Calculated properties

* SnSiC4P8 (P-43m, No. 215): PET-OMat-S (machine-learned potential) E_f 1.29 eV per atom
* InAg2Sb (P4/mmm, No. 123): DFT-LDA computed energy gap 0.00 eV
* Hf3VFe4 (P4/mmm): DFT (PBEsol) atomic volume 14.0 Å^3/atom
* PdAl2 (Fm-3m, No. 225): MEAM (force field) atomic volume 15.7 Å^3/atom
* Al3B4P5As2 (Imm2, No. 44), -0.75% isotropic strain within the (010) plane: DFT (PBEsol) E(ε) − E(0) 1.493 meV atom⁻¹, ⟨σ∥⟩ (tension positive) -2.050 GPa
* Co3Cu3Al2 (Amm2), +1.5% biaxial strain in the (001) plane: MACE-MPA-0 (machine-learned potential) atomic volume 12.0 Å^3/atom
* In4AlN4Sb (R3m, No. 160): optB88-vdW electronic DOS in a window of about ±0.2 eV centered on the Fermi energy 0.151 states/eV per atom
* LaLuCu2O4 (P-3m1, No. 164): GAM arithmetic mean of the Voigt and Reuss shear moduli 30.31 GPa, Hill Young's modulus EH 82.74 GPa, second-order elastic constant C11 156.0 GPa, second-order elastic constant C12 59.45 GPa, second-order elastic constant C13 71.57 GPa
* Sr2FeAsO6 (I4/m, No. 87), treated as non-magnetic: DFT (PBEsol) a 5.344 Å, unit cell dimension c 7.683 Å, ρ 6.085 g/cm^3, mean nearest-neighbour (NN) spacing 2.014 Å
* Sn5C3Ge2 (P3m1, No. 156), +2.25% [1-100]/[11-20] shear strain: PET-OMAD-S (machine-learned potential) E(ε) − E(0) 1.071 meV atom⁻¹, shear stress 0.737 GPa
* Zn2Sn2As3P (C2, No. 5): r2SCAN meta-GGA E_f -0.26 eV per atom
* Cr3GaHfSe8 (R3m), spins parallel: DFT-LDA largest local spin magnetic moment μ_spin 2.646 Bohr magnetons